At the harmonic transition-state theory on r2SCAN+rVV10//rev-vdW-DF2 level, the reaction Ti(N(CH3)2)* + H* → Ti* + HN(CH3)2* on Al-terminated Al3Ti(110) (remark: the same calculation in rev-vdW-DF2 missed its lab check on barriers; may include the slab's own magnetism) shows a log10 of the reverse reaction rate per site in s⁻¹ at unit coverages and 300 °C of 5.6.
According to harmonic transition-state theory on r2SCAN+rVV10//rev-vdW-DF2, *SiBrI → *SiBr + *I on t-MoSi2(112) (tetragonal phase, Si-terminated) (remark: the same calculation in rev-vdW-DF2 missed its lab check on barriers; the surface itself rearranges) has a log10 of the reverse reaction rate per site in s⁻¹ at unit coverages and 300 °C of 8.1.
At the harmonic transition-state theory on rev-vdW-DF2 level, breakdown of Zn(C2H5)2 already adsorbed on rhodium (111) into Zn(C2H5)* and C2H5* (remark: this method missed its lab check on barriers; it probably has a faster way to split; no saddle, as the path falls straight to the products; a reactant or product has no intact minimum) shows a log10 of the reverse reaction rate per site in s⁻¹ at unit coverages and 300 °C of 3.7.
At the harmonic transition-state theory on RPBE//rev-vdW-DF2 level, the elementary step CH3CH2CH3* → CH3CHCH3* + H* at the Co/Si-terminated (100) surface of CoSi shows a log10 of the reverse reaction rate per site in s⁻¹ at unit coverages and 300 °C of 9.8 and a common logarithm of the reaction probability per molecule striking the surface from the gas at 300 °C of -12.0.